Relaxed structures from a DFT study of Pt at the coincidence interface of Cu(111) with N-terminated WC-type TaN(0001)

They can include metastable forms and reference structures, such as a clean host or a free molecule. Learned potentials proposed many of the starting structures, and made any amorphous part.

A periodic cell (Cu83N36PtTa27), relaxed in r2SCAN with the first 30 atoms held:
147
Lattice="7.5849 4.3791 0 -7.5849 4.3791 0 0 0 23.9352" pbc="T T T"
Ta 0.839 1.458 19.832
Ta -1.682 2.921 19.832
Ta 3.375 2.921 19.832
Ta -4.218 4.385 19.832
Ta 0.839 4.386 19.832
Ta 5.896 4.386 19.832
Ta -1.69 5.837 19.832
Ta 3.367 5.837 19.832
Ta 0.846 7.3 19.832
N -3.373 2.922 20.979
N 1.684 2.921 20.979
N -0.844 7.301 20.979
N -0.844 1.462 21.097
N -5.901 4.381 21.088
N -0.844 4.381 21.088
N 4.212 4.381 21.088
N -3.372 5.841 21.097
N 1.684 5.841 21.097
Cu 0.449 0.778 22.65
Cu -0.899 2.923 22.65
Cu 4.158 2.923 22.65
Cu -4.611 5.063 22.65
Cu 0.446 5.063 22.65
Cu 5.502 5.063 22.65
Cu -2.079 5.157 22.65
Cu 2.977 5.157 22.65
Cu 1.63 7.302 22.65
Cu -3.373 2.922 22.855
Cu 1.684 2.921 22.855
Cu -0.844 7.301 22.855
Cu -2.101 2.172 0.836
Cu 0.399 2.199 0.837
Cu 2.956 2.171 0.837
Cu -5.901 4.383 0.772
Cu -3.356 4.4 0.837
Cu -0.844 4.382 0.772
Cu 1.7 4.4 0.837
Cu 4.213 4.383 0.772
Cu 6.757 4.399 0.836
Cu -2.13 6.578 0.838
Cu 0.428 6.551 0.837
Cu 2.927 6.578 0.838
Cu -0.843 1.467 2.897
Cu 1.683 1.46 2.878
Cu -4.638 3.662 2.879
Cu -2.101 3.656 2.876
Cu 0.42 3.661 2.877
Cu 2.958 3.657 2.877
Cu 5.476 3.661 2.877
Cu -3.371 5.845 2.903
Cu -0.846 5.838 2.879
Cu 1.685 5.846 2.903
Cu 4.211 5.84 2.877
Cu 0.428 8.035 2.875
Cu 0.427 0.739 4.939
Cu -3.368 2.931 4.941
Cu -0.836 2.932 4.939
Cu 1.694 2.931 4.941
Cu 4.222 2.931 4.945
Cu -4.633 5.122 4.947
Cu -2.103 5.116 4.946
Cu 0.427 5.117 4.945
Cu 2.957 5.121 4.944
Cu 5.481 5.12 4.939
Cu -0.837 7.306 4.941
Cu 1.688 7.311 4.944
Cu -2.109 2.211 6.991
Cu 0.442 2.206 6.992
Cu 2.968 2.202 7.011
Cu -5.889 4.391 6.992
Cu -3.369 4.399 7.011
Cu -0.836 4.395 6.991
Cu 1.696 4.4 7.007
Cu 4.219 4.39 6.991
Cu 6.747 4.377 6.991
Cu -2.103 6.572 7.012
Cu 0.436 6.573 7.008
Cu 2.948 6.579 7.008
Cu 1.744 1.452 9.068
Cu 5.442 3.626 9.067
Cu -4.644 3.655 9.062
Cu -2.109 3.713 9.067
Cu 0.43 3.699 9.058
Cu 2.959 3.676 9.061
Cu -3.363 5.85 9.123
Cu -0.823 5.84 9.062
Cu 4.187 5.833 9.058
Cu 1.693 5.85 9.122
Cu 0.46 8.019 9.058
Pt -0.835 1.471 9.152
Cu -3.367 2.925 10.989
Cu 1.687 2.933 10.989
Cu -0.833 7.311 10.989
Cu 0.487 0.767 11.247
Cu 4.153 2.917 11.193
Cu -0.891 2.967 11.248
Cu -4.585 5.067 11.193
Cu 0.457 5.09 11.194
Cu 5.478 5.055 11.247
Cu -2.077 5.183 11.193
Cu 2.968 5.159 11.194
Cu 1.652 7.298 11.194
N -0.843 1.466 12.773
N -5.901 4.388 12.751
N -0.843 4.383 12.751
N 4.217 4.387 12.751
N -3.371 5.845 12.757
N 1.685 5.845 12.76
N -3.368 2.927 12.868
N 1.685 2.921 12.867
N -0.847 7.306 12.868
Ta 0.841 1.461 14.022
Ta -1.682 2.924 14.021
Ta 3.376 2.924 14.015
Ta -4.216 4.387 14.015
Ta 0.842 4.387 14.017
Ta 5.899 4.386 14.022
Ta -1.687 5.839 14.015
Ta 3.369 5.84 14.017
Ta 0.848 7.303 14.016
N -0.843 1.463 15.511
N -3.372 2.923 15.511
N 1.686 2.924 15.511
N -5.899 4.382 15.505
N -0.842 4.383 15.505
N 4.213 4.383 15.505
N -3.371 5.843 15.504
N 1.685 5.843 15.505
N -0.842 7.301 15.511
Ta 0.843 1.463 16.926
Ta -1.686 2.923 16.926
Ta 3.37 2.922 16.924
Ta -4.214 4.382 16.924
Ta 0.842 4.382 16.924
Ta 5.899 4.382 16.926
Ta -1.686 5.842 16.924
Ta 3.371 5.842 16.924
Ta 0.842 7.302 16.924
N -0.844 1.463 18.345
N -3.372 2.922 18.338
N 1.685 2.922 18.338
N -5.9 4.382 18.343
N -0.844 4.382 18.343
N 4.213 4.382 18.343
N -3.372 5.842 18.344
N 1.685 5.842 18.344
N -0.844 7.301 18.338

A periodic cell (Cu83N36PtTa27), relaxed in r2SCAN with the first 30 atoms held:
147
Lattice="7.5849 4.3791 0 -7.5849 4.3791 0 0 0 23.9352" pbc="T T T"
Ta 0.839 1.458 19.832
Ta -1.682 2.921 19.832
Ta 3.375 2.921 19.832
Ta -4.218 4.385 19.832
Ta 0.839 4.386 19.832
Ta 5.896 4.386 19.832
Ta -1.69 5.837 19.832
Ta 3.367 5.837 19.832
Ta 0.846 7.3 19.832
N -3.373 2.922 20.979
N 1.684 2.921 20.979
N -0.844 7.301 20.979
N -0.844 1.462 21.097
N -5.901 4.381 21.088
N -0.844 4.381 21.088
N 4.212 4.381 21.088
N -3.372 5.841 21.097
N 1.684 5.841 21.097
Cu 0.449 0.778 22.65
Cu -0.899 2.923 22.65
Cu 4.158 2.923 22.65
Cu -4.611 5.063 22.65
Cu 0.446 5.063 22.65
Cu 5.502 5.063 22.65
Cu -2.079 5.157 22.65
Cu 2.977 5.157 22.65
Cu 1.63 7.302 22.65
Cu -3.373 2.922 22.855
Cu 1.684 2.921 22.855
Cu -0.844 7.301 22.855
Cu -2.102 2.171 0.836
Cu 0.398 2.198 0.835
Cu 2.953 2.172 0.835
Cu -5.9 4.381 0.771
Cu -3.358 4.398 0.836
Cu -0.845 4.382 0.769
Cu 1.7 4.399 0.834
Cu 4.213 4.383 0.771
Cu 6.755 4.397 0.837
Cu 0.427 6.55 0.835
Cu -2.131 6.579 0.837
Cu 2.927 6.579 0.838
Cu -0.844 1.463 2.895
Cu 1.68 1.457 2.873
Cu -4.639 3.66 2.882
Cu -2.102 3.655 2.872
Cu 0.417 3.66 2.872
Cu 2.956 3.656 2.872
Cu 5.473 3.659 2.882
Cu -3.377 5.846 2.896
Cu -0.848 5.837 2.872
Cu 1.686 5.844 2.895
Cu 4.211 5.839 2.878
Cu 0.427 8.031 2.876
Cu 0.423 0.73 4.937
Cu -3.365 2.931 4.943
Cu -0.841 2.927 4.932
Cu 1.691 2.926 4.93
Cu 4.211 2.932 4.944
Cu -4.639 5.121 4.945
Cu -2.114 5.121 4.932
Cu 0.424 5.12 4.931
Cu 2.956 5.12 4.94
Cu 5.484 5.119 4.944
Cu -0.842 7.302 4.942
Cu 1.69 7.303 4.944
Cu -0.867 4.407 6.946
Cu -2.095 2.199 7.01
Cu 0.426 2.165 6.972
Cu 2.961 2.199 7.016
Cu -5.894 4.38 6.992
Cu -3.379 4.399 7.007
Cu 1.708 4.404 6.976
Cu 4.226 4.394 6.992
Cu 6.743 4.385 7.009
Cu -2.116 6.581 7.007
Cu 0.434 6.579 7.008
Cu 2.958 6.578 7.01
Cu -0.862 1.423 9.131
Cu 1.717 1.423 9.07
Cu -4.649 3.657 9.064
Cu -2.142 3.682 9.059
Pt 0.396 3.654 9.052
Cu 2.994 3.681 9.068
Cu 5.461 3.651 9.065
Cu 4.235 5.834 9.062
Cu -3.37 5.851 9.132
Cu -0.85 5.87 9.054
Cu 1.712 5.882 9.129
Cu 0.434 8.05 9.06
Cu -3.366 2.924 10.992
Cu 1.712 2.916 11.024
Cu -0.831 7.305 10.992
Cu 0.458 0.77 11.197
Cu -0.898 2.897 11.226
Cu 4.181 2.913 11.205
Cu -4.587 5.067 11.203
Cu 0.488 5.087 11.229
Cu 5.51 5.056 11.201
Cu -2.062 5.155 11.194
Cu 3 5.165 11.195
Cu 1.649 7.314 11.198
N -0.843 1.464 12.76
N -5.897 4.385 12.754
N -0.842 4.388 12.755
N 4.215 4.385 12.754
N -3.37 5.843 12.764
N 1.683 5.844 12.76
N -3.374 2.923 12.868
N 1.695 2.923 12.882
N -0.841 7.303 12.868
Ta 0.841 1.457 14.02
Ta -1.68 2.924 14.017
Ta 3.381 2.923 14.023
Ta -4.214 4.386 14.017
Ta 0.842 4.384 14.02
Ta 5.9 4.385 14.018
Ta -1.687 5.838 14.016
Ta 3.371 5.837 14.017
Ta 0.849 7.303 14.018
N -0.842 1.463 15.506
N -3.369 2.922 15.511
N 1.687 2.921 15.514
N -5.899 4.382 15.505
N -0.842 4.381 15.506
N 4.215 4.382 15.506
N -3.37 5.841 15.508
N 1.686 5.841 15.505
N -0.841 7.301 15.511
Ta 0.843 1.462 16.926
Ta -1.685 2.922 16.925
Ta 3.371 2.922 16.926
Ta -4.213 4.381 16.925
Ta 0.843 4.381 16.926
Ta 5.9 4.381 16.925
Ta -1.685 5.842 16.925
Ta 3.372 5.842 16.925
Ta 0.843 7.301 16.925
N -0.843 1.462 18.345
N -3.372 2.921 18.338
N 1.685 2.922 18.339
N -5.9 4.381 18.343
N -0.843 4.382 18.344
N 4.214 4.382 18.344
N -3.371 5.841 18.345
N 1.685 5.841 18.345
N -0.843 7.301 18.338

A periodic cell (Cu83N36PtTa27), relaxed in r2SCAN with the first 30 atoms held:
147
Lattice="7.5849 4.3791 0 -7.5849 4.3791 0 0 0 23.9352" pbc="T T T"
Ta 0.839 1.458 19.832
Ta -1.682 2.921 19.832
Ta 3.375 2.921 19.832
Ta -4.218 4.385 19.832
Ta 0.839 4.386 19.832
Ta 5.896 4.386 19.832
Ta -1.69 5.837 19.832
Ta 3.367 5.837 19.832
Ta 0.846 7.3 19.832
N -3.373 2.922 20.979
N 1.684 2.921 20.979
N -0.844 7.301 20.979
N -0.844 1.462 21.097
N -5.901 4.381 21.088
N -0.844 4.381 21.088
N 4.212 4.381 21.088
N -3.372 5.841 21.097
N 1.684 5.841 21.097
Cu 0.449 0.778 22.65
Cu -0.899 2.923 22.65
Cu 4.158 2.923 22.65
Cu -4.611 5.063 22.65
Cu 0.446 5.063 22.65
Cu 5.502 5.063 22.65
Cu -2.079 5.157 22.65
Cu 2.977 5.157 22.65
Cu 1.63 7.302 22.65
Cu -3.373 2.922 22.855
Cu 1.684 2.921 22.855
Cu -0.844 7.301 22.855
Cu -2.102 2.17 0.835
Cu 0.398 2.196 0.832
Cu 2.955 2.169 0.831
Cu -5.901 4.379 0.768
Cu -3.357 4.397 0.835
Cu -0.846 4.381 0.769
Cu 1.699 4.397 0.831
Cu 4.213 4.381 0.769
Cu 6.756 4.397 0.835
Cu 0.426 6.548 0.834
Cu -2.131 6.576 0.835
Cu 2.927 6.576 0.835
Cu -0.843 1.464 2.891
Cu 1.681 1.453 2.865
Cu -4.639 3.654 2.875
Cu -2.104 3.653 2.874
Cu 0.415 3.657 2.865
Cu 2.957 3.653 2.864
Cu 5.476 3.658 2.874
Cu -3.376 5.842 2.891
Cu -0.85 5.836 2.874
Cu 1.684 5.839 2.891
Cu 4.211 5.836 2.874
Cu 0.427 8.028 2.873
Cu 0.426 0.73 4.929
Cu -3.369 2.922 4.944
Cu -0.842 2.928 4.931
Cu 1.688 2.923 4.915
Cu 4.218 2.929 4.929
Cu -4.636 5.11 4.931
Cu -2.116 5.118 4.936
Cu 0.418 5.112 4.929
Cu 2.955 5.112 4.931
Cu 5.489 5.12 4.936
Cu -0.841 7.302 4.943
Cu 1.689 7.292 4.936
Cu -2.09 2.203 7.011
Cu 0.419 2.188 6.971
Cu 2.964 2.192 6.971
Cu -5.895 4.357 6.965
Cu -3.38 4.39 7.011
Cu -0.862 4.4 6.965
Cu 1.687 4.393 6.97
Cu 4.242 4.399 6.965
Cu 6.756 4.391 7.008
Cu -2.113 6.579 7.009
Cu 0.428 6.562 7.008
Cu 2.955 6.559 7.011
Cu 1.7 1.407 8.954
Cu 0.37 3.675 8.954
Cu 2.998 3.692 8.954
Cu -0.833 1.47 9.118
Cu -4.652 3.639 9.062
Cu -2.107 3.681 9.061
Cu 5.477 3.661 9.056
Cu -3.373 5.845 9.119
Cu -0.841 5.837 9.056
Cu 1.693 5.838 9.119
Cu 4.243 5.834 9.062
Cu 0.433 8.035 9.055
Pt 1.688 2.925 10.904
Cu -3.368 2.925 10.991
Cu -0.84 7.304 10.99
Cu 0.436 0.727 11.178
Cu -0.917 2.926 11.196
Cu 4.218 2.936 11.178
Cu -4.594 5.047 11.195
Cu 0.415 5.109 11.179
Cu 5.52 5.078 11.194
Cu -2.091 5.164 11.195
Cu 2.994 5.18 11.196
Cu 1.639 7.288 11.195
N -0.854 1.463 12.768
N -5.896 4.373 12.76
N -0.855 4.385 12.76
N 4.22 4.393 12.76
N -3.367 5.835 12.768
N 1.688 5.851 12.768
N -3.372 2.923 12.873
N 1.685 2.924 12.894
N -0.844 7.303 12.874
Ta 0.835 1.449 14.023
Ta -1.678 2.923 14.017
Ta 3.386 2.922 14.023
Ta -4.218 4.387 14.018
Ta 0.835 4.394 14.023
Ta 5.9 4.381 14.022
Ta -1.686 5.842 14.022
Ta 3.367 5.835 14.017
Ta 0.842 7.301 14.022
N -0.843 1.463 15.508
N -3.372 2.921 15.511
N 1.685 2.922 15.51
N -5.899 4.381 15.507
N -0.844 4.381 15.507
N 4.213 4.382 15.507
N -3.372 5.841 15.508
N 1.685 5.841 15.508
N -0.843 7.301 15.517
Ta 0.843 1.463 16.926
Ta -1.687 2.922 16.926
Ta 3.369 2.922 16.926
Ta -4.214 4.381 16.926
Ta 0.842 4.38 16.926
Ta 5.899 4.381 16.927
Ta -1.686 5.841 16.927
Ta 3.371 5.841 16.926
Ta 0.842 7.301 16.927
N -0.843 1.462 18.345
N -3.372 2.922 18.338
N 1.685 2.922 18.339
N -5.9 4.382 18.344
N -0.844 4.381 18.344
N 4.213 4.381 18.344
N -3.373 5.841 18.345
N 1.685 5.841 18.345
N -0.844 7.301 18.339

A periodic cell (Cu83N36PtTa27), relaxed in r2SCAN with the first 30 atoms held:
147
Lattice="7.5849 4.3791 0 -7.5849 4.3791 0 0 0 23.9352" pbc="T T T"
Ta 0.839 1.458 19.832
Ta -1.682 2.921 19.832
Ta 3.375 2.921 19.832
Ta -4.218 4.385 19.832
Ta 0.839 4.386 19.832
Ta 5.896 4.386 19.832
Ta -1.69 5.837 19.832
Ta 3.367 5.837 19.832
Ta 0.846 7.3 19.832
N -3.373 2.922 20.979
N 1.684 2.921 20.979
N -0.844 7.301 20.979
N -0.844 1.462 21.097
N -5.901 4.381 21.088
N -0.844 4.381 21.088
N 4.212 4.381 21.088
N -3.372 5.841 21.097
N 1.684 5.841 21.097
Cu 0.449 0.778 22.65
Cu -0.899 2.923 22.65
Cu 4.158 2.923 22.65
Cu -4.611 5.063 22.65
Cu 0.446 5.063 22.65
Cu 5.502 5.063 22.65
Cu -2.079 5.157 22.65
Cu 2.977 5.157 22.65
Cu 1.63 7.302 22.65
Cu -3.373 2.922 22.855
Cu 1.684 2.921 22.855
Cu -0.844 7.301 22.855
Cu -2.094 2.162 0.833
Cu 0.406 2.189 0.837
Cu 2.962 2.162 0.832
Cu -5.893 4.373 0.769
Cu -3.348 4.389 0.835
Cu -0.837 4.373 0.77
Cu 1.707 4.389 0.835
Cu 4.22 4.372 0.77
Cu 6.764 4.39 0.835
Cu 0.434 6.541 0.833
Cu -2.121 6.568 0.836
Cu 2.934 6.567 0.836
Cu -0.83 1.448 2.897
Cu 1.696 1.44 2.872
Cu -4.623 3.64 2.871
Cu -2.085 3.636 2.872
Cu 0.432 3.642 2.876
Cu 2.97 3.635 2.872
Cu 5.491 3.642 2.875
Cu -3.356 5.826 2.891
Cu -0.83 5.82 2.874
Cu 1.699 5.825 2.896
Cu 4.226 5.817 2.873
Cu 0.443 8.016 2.871
Cu 0.446 0.713 4.936
Cu -3.344 2.897 4.929
Cu -0.818 2.902 4.942
Cu 1.709 2.9 4.935
Cu 4.242 2.901 4.931
Cu -4.609 5.09 4.93
Cu -2.08 5.091 4.932
Cu 0.446 5.091 4.943
Cu 2.974 5.085 4.937
Cu 5.503 5.09 4.943
Cu -0.812 7.282 4.937
Cu 1.714 7.28 4.932
Cu -2.068 2.164 7.003
Cu 0.45 2.163 7.008
Cu 2.991 2.166 6.986
Cu 4.251 4.346 6.984
Cu -5.865 4.354 6.97
Cu -3.334 4.356 6.985
Cu -0.81 4.359 6.987
Cu 1.716 4.354 7.004
Cu 6.78 4.364 7.005
Cu -2.067 6.543 6.992
Cu 0.471 6.546 7.002
Cu 2.984 6.529 6.992
Cu 1.726 1.416 9.021
Cu -4.613 3.58 9.003
Cu -2.057 3.629 9.045
Cu 2.994 3.631 9.044
Cu 5.512 3.623 9.046
Cu -0.771 5.802 9.043
Cu 4.269 5.78 9.044
Cu -0.807 1.431 9.115
Cu 0.438 3.615 9.057
Cu -3.295 5.824 9.052
Cu 1.731 5.79 9.106
Cu 0.472 8.016 9.05
Cu -3.305 2.826 10.988
Cu 1.722 2.89 10.987
Cu -0.801 7.272 10.984
Pt -4.535 5.014 11.114
Cu -1.973 5.106 11.147
Cu 0.45 0.735 11.188
Cu -0.846 2.878 11.185
Cu 4.24 2.927 11.168
Cu 0.503 5.021 11.181
Cu 5.548 5.038 11.182
Cu 3.015 5.102 11.178
Cu 1.659 7.212 11.169
N -0.845 4.39 12.747
N -0.844 1.461 12.76
N -5.92 4.4 12.791
N 4.213 4.38 12.752
N 1.678 5.846 12.755
N -3.389 5.86 12.799
N -3.363 2.901 12.876
N 1.675 2.931 12.873
N -0.85 7.306 12.866
Ta 0.831 1.468 14.028
Ta -1.683 2.934 14.012
Ta 3.366 2.933 14.025
Ta -4.22 4.383 14.024
Ta 0.834 4.392 14.017
Ta 5.89 4.39 14.017
Ta -1.69 5.841 14.016
Ta 3.357 5.842 14.013
Ta 0.838 7.301 14.017
N -0.85 1.466 15.506
N -3.377 2.928 15.512
N 1.679 2.927 15.515
N -5.903 4.386 15.51
N -0.849 4.386 15.505
N 4.21 4.386 15.504
N -3.379 5.843 15.51
N 1.681 5.846 15.507
N -0.848 7.304 15.509
Ta 0.839 1.465 16.927
Ta -1.69 2.924 16.924
Ta 3.367 2.925 16.927
Ta -4.218 4.384 16.929
Ta 0.838 4.385 16.925
Ta 5.895 4.384 16.924
Ta -1.69 5.844 16.925
Ta 3.367 5.844 16.924
Ta 0.838 7.303 16.925
N -0.846 1.464 18.344
N -3.374 2.922 18.338
N 1.683 2.924 18.339
N -5.903 4.382 18.345
N -0.846 4.383 18.343
N 4.211 4.383 18.343
N -3.374 5.843 18.346
N 1.683 5.843 18.344
N -0.846 7.303 18.338

A slab (Cu83N36PtTa27), relaxed in r2SCAN with the first 30 atoms held:
147
Lattice="7.5849 4.3791 0 -7.5849 4.3791 0 0 0 35.15" pbc="T T F"
Ta 0.838 1.462 13.418
Ta -1.683 2.925 13.418
Ta 3.374 2.925 13.418
Ta -4.218 4.389 13.418
Ta 0.839 4.39 13.418
Ta 5.895 4.39 13.418
Ta -1.69 5.841 13.418
Ta 3.366 5.841 13.418
Ta 0.846 7.304 13.418
N -3.373 2.926 14.565
N 1.684 2.925 14.565
N -0.845 7.305 14.565
N -0.845 1.466 14.683
N -5.901 4.385 14.675
N -0.845 4.385 14.675
N 4.212 4.385 14.675
N -3.373 5.845 14.683
N 1.684 5.845 14.683
Cu 0.448 0.782 16.236
Cu -0.899 2.927 16.236
Cu 4.157 2.927 16.236
Cu -4.612 5.067 16.236
Cu 0.445 5.067 16.236
Cu 5.502 5.067 16.236
Cu -2.08 5.161 16.236
Cu 2.977 5.161 16.236
Cu 1.629 7.306 16.236
Cu -3.373 2.926 16.441
Cu 1.684 2.925 16.441
Cu -0.845 7.305 16.441
N -0.844 1.464 6.496
N -3.372 2.924 6.496
N 1.685 2.924 6.496
N -5.9 4.383 6.496
N -0.844 4.384 6.496
N 4.213 4.383 6.496
N -3.372 5.843 6.496
N 1.685 5.843 6.496
N -0.844 7.303 6.496
Ta 0.84 1.467 7.539
Ta -1.688 2.927 7.539
Ta 3.368 2.927 7.539
Ta -4.216 4.386 7.539
Ta 0.84 4.386 7.539
Ta 5.897 4.386 7.539
Ta -1.688 5.846 7.539
Ta 3.368 5.846 7.539
Ta 0.84 7.306 7.539
N -0.845 1.466 9.104
N -3.373 2.926 9.104
N 1.683 2.926 9.104
N -5.902 4.386 9.104
N -0.845 4.386 9.104
N 4.212 4.386 9.104
N -3.373 5.846 9.104
N 1.683 5.846 9.104
N -0.845 7.305 9.104
Ta 0.841 1.466 10.51
Ta -1.688 2.926 10.509
Ta 3.369 2.926 10.51
Ta -4.216 4.385 10.509
Ta 0.841 4.385 10.509
Ta 5.897 4.385 10.509
Ta -1.687 5.845 10.51
Ta 3.369 5.845 10.509
Ta 0.84 7.305 10.509
N -0.845 1.466 11.931
N -3.373 2.926 11.925
N 1.683 2.926 11.925
N -5.901 4.385 11.931
N -0.845 4.385 11.931
N 4.212 4.385 11.931
N -3.373 5.845 11.932
N 1.683 5.845 11.931
N -0.845 7.305 11.925
Cu -5.901 4.384 18.298
Cu -0.845 4.385 18.298
Cu 4.212 4.385 18.298
Cu -2.102 2.175 18.365
Cu 0.398 2.2 18.365
Cu 2.954 2.175 18.365
Cu -3.358 4.401 18.365
Cu 1.699 4.401 18.365
Cu 6.756 4.4 18.365
Cu -2.13 6.579 18.365
Cu 0.426 6.554 18.365
Cu 2.927 6.579 18.365
Cu -0.844 1.466 20.436
Cu 1.682 1.457 20.411
Cu -4.64 3.659 20.412
Cu -2.101 3.656 20.411
Cu 0.416 3.661 20.411
Cu 2.957 3.657 20.41
Cu 5.474 3.661 20.412
Cu -3.372 5.845 20.435
Cu -0.847 5.838 20.412
Cu 1.684 5.845 20.435
Cu 4.211 5.838 20.412
Cu 0.428 8.034 20.411
Cu 0.424 0.734 22.485
Cu -3.369 2.926 22.476
Cu -0.842 2.929 22.485
Cu 1.688 2.926 22.469
Cu 4.217 2.928 22.484
Cu -4.635 5.114 22.484
Cu -2.105 5.115 22.488
Cu 0.421 5.116 22.484
Cu 2.953 5.116 22.484
Cu 5.479 5.115 22.488
Cu -0.84 7.305 22.476
Cu 1.688 7.307 22.488
Cu 0.426 2.198 24.542
Cu 2.956 2.198 24.541
Cu 1.691 4.388 24.541
Cu -2.101 2.198 24.551
Cu -5.894 4.388 24.551
Cu -3.366 4.387 24.551
Cu -0.837 4.388 24.551
Cu 4.219 4.388 24.551
Cu 6.748 4.387 24.551
Cu -2.101 6.579 24.551
Cu 0.426 6.577 24.551
Cu 2.956 6.577 24.551
Cu -0.839 1.467 26.611
Cu 1.691 1.452 26.592
Cu -4.628 3.658 26.612
Cu -2.101 3.656 26.612
Cu 0.414 3.666 26.593
Cu 2.969 3.665 26.592
Cu 5.483 3.656 26.612
Cu -3.363 5.846 26.61
Cu -0.836 5.848 26.612
Cu 1.691 5.85 26.61
Cu 4.218 5.848 26.612
Cu 0.426 8.037 26.612
Cu -3.368 2.926 28.649
Cu -0.84 7.306 28.649
Cu 0.412 0.709 28.678
Cu -0.87 2.929 28.678
Pt 1.688 2.926 28.703
Cu 4.247 2.929 28.677
Cu -4.619 5.088 28.677
Cu -2.108 5.118 28.652
Cu 0.406 5.141 28.678
Cu 2.971 5.141 28.677
Cu 5.485 5.118 28.652
Cu 1.689 7.301 28.652

A slab (Cu83N36PtTa27), relaxed in r2SCAN with the first 30 atoms held:
147
Lattice="7.5849 4.3791 0 -7.5849 4.3791 0 0 0 35.15" pbc="T T F"
Ta 0.838 1.462 13.418
Ta -1.683 2.925 13.418
Ta 3.374 2.925 13.418
Ta -4.218 4.389 13.418
Ta 0.839 4.39 13.418
Ta 5.895 4.39 13.418
Ta -1.69 5.841 13.418
Ta 3.366 5.841 13.418
Ta 0.846 7.304 13.418
N -3.373 2.926 14.565
N 1.684 2.925 14.565
N -0.845 7.305 14.565
N -0.845 1.466 14.683
N -5.901 4.385 14.675
N -0.845 4.385 14.675
N 4.212 4.385 14.675
N -3.373 5.845 14.683
N 1.684 5.845 14.683
Cu 0.448 0.782 16.236
Cu -0.899 2.927 16.236
Cu 4.157 2.927 16.236
Cu -4.612 5.067 16.236
Cu 0.445 5.067 16.236
Cu 5.502 5.067 16.236
Cu -2.08 5.161 16.236
Cu 2.977 5.161 16.236
Cu 1.629 7.306 16.236
Cu -3.373 2.926 16.441
Cu 1.684 2.925 16.441
Cu -0.845 7.305 16.441
N -0.844 1.464 6.495
N -3.372 2.924 6.496
N 1.685 2.924 6.496
N -5.9 4.384 6.495
N -0.844 4.383 6.495
N 4.213 4.383 6.495
N -3.372 5.843 6.495
N 1.685 5.843 6.495
N -0.844 7.303 6.496
Ta 0.84 1.467 7.539
Ta -1.688 2.927 7.539
Ta 3.369 2.927 7.539
Ta -4.216 4.386 7.539
Ta 0.84 4.386 7.539
Ta 5.897 4.386 7.539
Ta -1.688 5.846 7.539
Ta 3.369 5.846 7.539
Ta 0.84 7.306 7.539
N -0.845 1.466 9.103
N -3.373 2.926 9.104
N 1.683 2.926 9.104
N -5.902 4.386 9.103
N -0.845 4.386 9.103
N 4.212 4.386 9.103
N -3.373 5.845 9.103
N 1.683 5.846 9.103
N -0.845 7.305 9.104
Ta 0.841 1.466 10.509
Ta -1.688 2.926 10.509
Ta 3.369 2.926 10.509
Ta -4.216 4.385 10.509
Ta 0.841 4.385 10.509
Ta 5.897 4.385 10.509
Ta -1.687 5.845 10.509
Ta 3.369 5.845 10.509
Ta 0.84 7.305 10.509
N -0.845 1.466 11.931
N -3.373 2.926 11.925
N 1.683 2.926 11.925
N -5.901 4.385 11.93
N -0.845 4.385 11.93
N 4.212 4.385 11.93
N -3.373 5.845 11.931
N 1.683 5.845 11.931
N -0.845 7.305 11.925
Cu -5.91 4.385 18.298
Cu -0.853 4.385 18.298
Cu 4.204 4.385 18.299
Cu -2.111 2.175 18.365
Cu 0.39 2.201 18.363
Cu 2.947 2.176 18.368
Cu -3.367 4.402 18.366
Cu 1.692 4.402 18.366
Cu 6.747 4.401 18.364
Cu -2.138 6.579 18.366
Cu 0.418 6.554 18.368
Cu 2.918 6.58 18.365
Cu -0.859 1.467 20.432
Cu 1.667 1.46 20.41
Cu -4.657 3.662 20.414
Cu -2.117 3.658 20.41
Cu 0.402 3.662 20.41
Cu 2.942 3.659 20.415
Cu 5.458 3.661 20.41
Cu -3.387 5.846 20.441
Cu -0.862 5.837 20.415
Cu 1.669 5.847 20.441
Cu 4.194 5.84 20.411
Cu 0.412 8.036 20.41
Cu 0.405 0.738 22.481
Cu -3.394 2.931 22.474
Cu -0.861 2.932 22.48
Cu 1.672 2.931 22.473
Cu 4.199 2.931 22.491
Cu -4.659 5.121 22.491
Cu -2.126 5.114 22.492
Cu 0.402 5.113 22.491
Cu 2.934 5.12 22.491
Cu 5.456 5.117 22.481
Cu -0.861 7.302 22.474
Cu 1.663 7.311 22.491
Cu -2.146 2.212 24.525
Cu 0.421 2.212 24.525
Cu 6.722 4.368 24.525
Cu 2.936 2.204 24.555
Cu -5.918 4.389 24.558
Cu -3.397 4.394 24.555
Cu -0.863 4.392 24.558
Cu 1.671 4.394 24.555
Cu 4.192 4.39 24.558
Cu -2.126 6.573 24.556
Cu 0.401 6.573 24.555
Cu 2.924 6.584 24.556
Pt -0.865 1.472 26.641
Cu 1.706 1.471 26.628
Cu 5.435 3.625 26.629
Cu -4.658 3.662 26.626
Cu -2.149 3.698 26.629
Cu 0.421 3.698 26.628
Cu 2.929 3.662 26.627
Cu -0.865 5.85 26.626
Cu -3.393 5.852 26.627
Cu 1.664 5.85 26.627
Cu 4.15 5.851 26.629
Cu 0.421 8.004 26.629
Cu 0.434 0.721 28.721
Cu -3.398 2.933 28.681
Cu 1.668 2.933 28.682
Cu 4.182 2.927 28.685
Cu -0.866 2.972 28.72
Cu -4.65 5.114 28.684
Cu -2.129 5.13 28.684
Cu 0.397 5.13 28.684
Cu 2.919 5.115 28.685
Cu 5.42 5.1 28.72
Cu -0.865 7.305 28.682
Cu 1.672 7.306 28.685
